Computed values

compound  space group  theory  remark  energy of formation [eV/atom]
rhombohedral PbHg3S3Te  R3m  PBEsol+D3  doubtful: it includes the strain energy of another functional's geometry  -0.2
tetragonal Mn2GeSe4  I-42m  LDA  -  -0.3